Computed values

phonons alone in PBEsol, at 300 K, with spin-orbit coupling predicts that Lu$_{3}$Sc$_{4}$MgIr$_{8}$ (Pm-3m) has a phonon-limited resistivity at 300 K, with spin-orbit coupling of 3.31 μΩ cm and a mean free path of electrons at 300 K, with spin-orbit coupling of 72.6 nm.
phonons alone in PBEsol, at 300 K, with spin-orbit coupling predicts that Pt5Te6 (R-3m) has a phonon-limited resistivity at 300 K, with spin-orbit coupling of 21.31 μΩ cm and a mean free path of electrons at 300 K, with spin-orbit coupling of 8.8 nm.
phonons alone in PBEsol, at 300 K, with spin-orbit coupling predicts that hexagonal MoP has a phonon-limited resistivity at 300 K, with spin-orbit coupling of 10.26 μΩ cm and a mean free path of electrons at 300 K, with spin-orbit coupling of 11.2 nm.
phonons alone in PBEsol, at 300 K, with spin-orbit coupling gives ScHfN$_{2}$ (P4/mmm) a phonon-limited resistivity at 300 K, with spin-orbit coupling of 9.33 μΩ cm and a mean free path of electrons at 300 K, with spin-orbit coupling of 11.7 nm.